BaMo2O4 [Cmcm] / PBEsol / transverse acoustic velocity vT in polycrystalline form 3.695 km/s / θD^el 532.7 K
MnCuGa [P63/mmc] / PBEsol / transverse acoustic velocity vT in polycrystalline form 2.966 km/s / θD^el 421.8 K
Sc₆Co₃NiZn₂ [I4mm, No. 107] / PET-OMat-S (machine-learned potential) / transverse acoustic velocity vT in polycrystalline form 2.796 km/s / θD^el 365.5 K
cubic zinc selenide / LDA / transverse acoustic velocity vT in polycrystalline form 2.365 km/s / θD^el 282.3 K [observed: transverse speed of sound 2.46 km/s, Debye temperature 271 K (calorimetric, extrapolated to 0 K)]
ordered Cd₀.₂₅Zn₀.₇₅Se₀.₂₅S₀.₅Te₀.₂₅ [Cm, No. 8] / PET-OMAD-S (machine-learned potential) / transverse acoustic velocity vT in polycrystalline form 2.166 km/s / θD^el 252.3 K
TaNb3Ga4 [Cm] / PET-MAD-S 1.6 (machine-learned potential) / transverse acoustic velocity vT in polycrystalline form 2.785 km/s / θD^el 363.8 K
ZnTlAlSeTe₃ [P1, No. 1] / HSE12 / transverse acoustic velocity vT in polycrystalline form 1.772 km/s / θD^el 186.2 K
NbV₃Fe₄Sb₄ [P4̄3m, No. 215] / PET-OMat-S (machine-learned potential) / transverse acoustic velocity vT in polycrystalline form 2.832 km/s / θD^el 369.0 K
W₆AlGa₂C₃ [Cm, No. 8] / SevenNet-0 (machine-learned potential) / transverse acoustic velocity vT in polycrystalline form 1.910 km/s / θD^el 270.6 K
YMg₃Pt₄Sb₄ [P4̄3m, No. 215] / PET-OMAD-S (machine-learned potential) / transverse acoustic velocity vT in polycrystalline form 1.930 km/s / θD^el 232.5 K
Fr2Na3I2Cl3 [Cm] / r2SCAN / transverse acoustic velocity vT in polycrystalline form 1.239 km/s / θD^el 123.9 K
Cu₃Sc₂AlO₆ [C2/m, No. 12] / PET-MAD-S 1.6 (machine-learned potential) / transverse acoustic velocity vT in polycrystalline form 3.516 km/s / θD^el 516.2 K
Ba3Be3As2PH3 [R3] / PET-OMAD-S (machine-learned potential) / transverse acoustic velocity vT in polycrystalline form 2.972 km/s / θD^el 376.0 K
ScTaTiFe₃ [I4/mmm, No. 139] / PET-OMat-S (machine-learned potential) / transverse acoustic velocity vT in polycrystalline form 3.132 km/s / θD^el 430.6 K
Sr₂CoIrIn₄ [Amm2, No. 38] / PET-OMat-S (machine-learned potential) / transverse acoustic velocity vT in polycrystalline form 1.741 km/s / θD^el 199.2 K
Zr₈TaW [P1̄, No. 2] / HSE06 / transverse acoustic velocity vT in polycrystalline form 2.173 km/s / θD^el 258.9 K
BeHg₃S₂Se₂ [Fmm2, No. 42] / PET-MAD-S 1.6 (machine-learned potential) / transverse acoustic velocity vT in polycrystalline form 1.735 km/s / θD^el 200.4 K
BaP₂B₂O₇ [R3̄m, No. 166] / PBEsol / transverse acoustic velocity vT in polycrystalline form 4.064 km/s / θD^el 586.8 K
Fr2RhF5 [P4/mmm] / PBEsol / transverse acoustic velocity vT in polycrystalline form 1.471 km/s / θD^el 172.6 K
SiGe [I212121] / PBEsol / transverse acoustic velocity vT in polycrystalline form 3.791 km/s / θD^el 450.4 K
Sr2In2Al2Te5Se3 [P1] / PET-MAD-S 1.6 (machine-learned potential) / transverse acoustic velocity vT in polycrystalline form 1.745 km/s / θD^el 179.9 K
Cd₄MgZnSe₅Te [Cm, No. 8] / PET-OMat-S (machine-learned potential) / transverse acoustic velocity vT in polycrystalline form 1.789 km/s / θD^el 193.7 K
La₂PdSn [P4/mmm, No. 123] / PBEsol / transverse acoustic velocity vT in polycrystalline form 1.544 km/s / θD^el 174.7 K
Ag3Tl3TeSe5 [Cm] / PET-MAD-S 1.6 (machine-learned potential) / transverse acoustic velocity vT in polycrystalline form 1.550 km/s / θD^el 179.2 K
CdTlGaSe₂Te₂ [C2, No. 5] / PBEsol / transverse acoustic velocity vT in polycrystalline form 1.521 km/s / θD^el 161.2 K
Mo₂PtCu [Pmm2, No. 25] / PBEsol / transverse acoustic velocity vT in polycrystalline form 2.546 km/s / θD^el 352.1 K
Ti₃Ta₆MoW₂ [Immm, No. 71] / PET-OMAD-S (machine-learned potential) / transverse acoustic velocity vT in polycrystalline form 1.730 km/s / θD^el 227.2 K
ordered PbHg₂Se₁.₅S₁.₅ [P1, No. 1] / PBEsol (remark: doubtful: it relaxed to a cell whose proportions differ from the given one's by over 8%) / transverse acoustic velocity vT in polycrystalline form 1.014 km/s / θD^el 111.0 K
Cs₃RbAuI₂Cl [Pm, No. 6] / PBEsol / transverse acoustic velocity vT in polycrystalline form 1.099 km/s / θD^el 101.0 K
ordered LiZnAs₀.₇₅P₀.₂₅ [Cm, No. 8] / MACE-MPA-0+D3(BJ) (machine-learned potential) / transverse acoustic velocity vT in polycrystalline form 2.446 km/s / θD^el 324.6 K
FeCo2In2Ga2 [Fmmm] / SevenNet-l3i5 (machine-learned potential) / transverse acoustic velocity vT in polycrystalline form 2.276 km/s / θD^el 304.8 K
K₂Li₂SnTe₄ [C222, No. 21] / PBEsol / transverse acoustic velocity vT in polycrystalline form 0.997 km/s / θD^el 103.5 K